Formula & System & Method & Remark & Ti 2p3/2 XPS peak position on a Fermi-referenced binding-energy scale calibrated with one measured line [eV] \\
\hline
clean C54-TiSi$_2$(001) & surface Ti atom (bonded to 2 H and 8 Si, and to B of the adsorbate; 0.1 Å above the adsorbate-free surface's top heavy atom) beside reacted B2H6 (rearranged), θ = 0.64 nm⁻² & RPBE ΔSCF on r2SCAN+rVV10 geometries & its lab check passed, but had no case like this; the thin slab distorts; the surface is metastable, as it has a lower form; its calibration, in a metal, may not carry over; other products may be lower & 454.11 \\
clean TiN(100) slab & surface Ti atom (bonded to 5 N, and to O of the adsorbate; 0.2 Å above the adsorbate-free surface's top heavy atom) beside the adsorbed product of the step MoO2Cl2 → MoO2Cl* + Cl*, θ = 0.86 nm⁻² & r2SCAN ΔSCF on r2SCAN+rVV10 geometries & its lab check passed, but had no case like this; its calibration, in a metal, may not carry over; the product may have lower forms & 455.37 \\